Calculated properties

[r²SCAN] monoclinic ZrHfCN (Cm, monoclinic), biaxial ε∥ = +2%, (010) plane: lattice constant a = 11.03 Å, lattice constant b = 3.230 Å, lattice constant c = 5.762 Å, density = 9.713 g/cm³, mean distance to the nearest neighbour = 2.304 Å, shortest distance from Zr to its first shell of neighbours = 2.302 Å
[GGA-PBE] Fe3Si (Fm-3m): lattice constant a = 5.601 Å, density = 7.394 g/cm³, mean distance to the nearest neighbour = 2.425 Å [experiment: a = 5.662 Å (D03, XRD), density = 7.191 g/cm³ (single crystal, 293 K)]